Crystal	Space group	Case	Functional	Result
Na-Ir compound NaIr₂	Fd-3m, #227	-	MS-PBEl	density of states within about 0.2 eV of the Fermi level 1.696 states/eV per atom
distrontium copper trioxide	Immm, #71	+2% biaxial strain in the (010) plane	r2SCAN+D4	density of states within about 0.2 eV of the Fermi level 0.121 states/eV per atom
ruthenium carbide (Ru₂C)	Pnnm, #58	-	AM05	density of states within about 0.2 eV of the Fermi level 1.033 states/eV per atom
Hf₂VSe₄Te₂	P3m1, #156	-	PBEsol+SOC	density of states within about 0.2 eV of the Fermi level 0.411 states/eV per atom; largest spin moment on one atom 1.371 μB; largest orbital moment on one atom, in size 0.029 μB